Task: estimate the r2SCAN meta-GGA result for yttrium dialuminide [P6/mmm] (+1% (0001) biaxial strain) (remark: without LO-TO splitting).
Answer: maximum zone-center phonon frequency (no LO-TO splitting) 357 1/cm

Q: What does r2SCAN meta-GGA give for AlZn2Ti3 [Cmmm]?
A: The electronic DOS in a window of about ±0.2 eV centered on the Fermi energy is 0.920 states/eV per atom.

Task: estimate the HSE06 hybrid DFT result for hexagonal diamond elemental silicon [P63/mmc] (-1% (11-20) biaxial strain).
Answer: lowest Γ-point phonon frequency excluding acoustic modes (imaginary reported as negative) 101.5 1/cm

Task: estimate the HSE06 hybrid DFT result for half-Heusler RhTiSb [F-43m] (remark: doubtful: it includes the strain energy of another functional's geometry).
Answer: heat of formation -1.08 eV atom⁻¹

When Na2Se (Fm-3m) is measured, a = 6.809 Å (antifluorite) and the density is 2.58 g/cm³ (CaF2 type).
Q: What does DFT (PBEsol) give for antifluorite disodium selenide?
A: The cell parameter a is 6.767 Å, the D_calc is 2.678 g/cm^3, the ⟨dNN⟩ is 2.930 Å and the avg. distance from Na to its 4 NNs is 2.930 Å.

Task: estimate the r2SCAN meta-GGA result for TaZrMo2P4 [Amm2].
Answer: D_calc 7.745 g/cm^3, ⟨dNN⟩ 2.484 Å, cell parameter a 3.311 Å, b-axis length 6.567 Å, c-axis lattice parameter 11.59 Å and mean distance between the zirconium site and the 6 closest atoms 2.599 Å

Q: What does HSE06 hybrid DFT give for B2 PdAl [Pm-3m] (+2.4% biaxial strain in the (001) plane) (remark: doubtful: the k-mesh, or the interpolation on it, may be too coarse)?
A: The lowest Γ-point phonon frequency excluding acoustic modes (imaginary reported as negative) is 212.8 1/cm.

Q: What does HSE06 hybrid DFT give for AlGa2PSb2 [Imm2] (lattice parameters set to Ga2AlPAs2 values)?
A: The calculated minimum direct energy gap is 0.945 eV.

Q: What does HSE06 hybrid DFT give for InKSi [P-6m2] (remark: doubtful: it includes the strain energy of another functional's geometry)?
A: The heat of formation is -0.02 eV atom⁻¹.

Experiment gives SnSe2 (P-3m1) at ambient pressure a band gap of 1.02 eV.
Task: estimate the TPSSh result for stannic selenide [R-3m] (at 3 GPa).
Answer: calculated E_gap 0.49 eV

Q: What does DFT (PBEsol) give for ordered SrZn0.5Cd0.5OTe [Cm]?
A: The bulk modulus B is 47 GPa.

Task: estimate the DFT (PBEsol) result for Pb2Rb2STe2 [C2/m].
Answer: heat of formation -0.64 eV atom⁻¹

Task: estimate the LAK result for LuCaS2 [P4/mmm].
Answer: electronic DOS in a window of about ±0.2 eV centered on the Fermi energy 0.272 states/eV per atom and average Fermi velocity 8.231 10⁵ m/s

Task: estimate the HSE06 hybrid DFT result for ZnCdMgSe2S [P1].
Answer: conduction-band effective mass 0.17 m0

Task: estimate the EAM (force field) result for Pd3Mo [I4/mmm].
Answer: Hill-averaged shear modulus GH 31.46 GPa, Young's modulus (Voigt–Reuss–Hill average) 88.14 GPa, elastic constant C11 165.5 GPa, elastic constant C12 137.9 GPa, elastic constant C13 139.3 GPa and elastic constant C33 167.7 GPa

Task: estimate the DFT (PBEsol) result for GaCd2NaSe4 [I-4].
Answer: conduction-band effective mass 0.12 m0

Q: What does r2SCAN meta-GGA give for Ga2NAs [P-4m2] (+4.5% shear strain between [110] and [001])?
A: The ⟨dNN⟩ is 2.155 Å, the d_min(Ga–first shell) is 2.019 Å and the maximum distance from Ga to its first-shell neighbors is 2.379 Å.

Q: What does DFT (PBEsol) give for ordered CdS0.25Se0.25Te0.5 [Cm] (remark: without LO-TO splitting)?
A: The maximum zone-center phonon frequency (no LO-TO splitting) is 261 1/cm.

Task: estimate the SOGGA result for CaSn2Sb [P4/mmm] (remark: doubtful).
Answer: average Fermi velocity 7.107 10⁵ m/s

Q: What does DFT-LDA give for IrNb7 [I4/mmm]?
A: The calculated E_gap is 0.00 eV.

Q: What does HSE06 hybrid DFT give for ordered Sc0.25Al0.75N [P3m1] (-3% (0001) biaxial strain)?
A: The calculated E_gap is 4.09 eV.

Task: estimate the r2SCAN meta-GGA result for NiFe2Mn2 [I4mm] (-0.5% uniaxial deformation along [001]).
Answer: average transverse strain 0.049 %

Q: What does DFT (PBEsol) give for Rh2Zn [Fd-3m] (lattice parameters set to MgRh2 values) (remark: doubtful)?
A: The electronic DOS in a window of about ±0.2 eV centered on the Fermi energy is 1.207 states/eV per atom.

Q: What does r2SCAN meta-GGA give for Ni2Ta2Y [I4/mmm] (remark: without LO-TO splitting)?
A: The maximum zone-center phonon frequency (no LO-TO splitting) is 246 1/cm.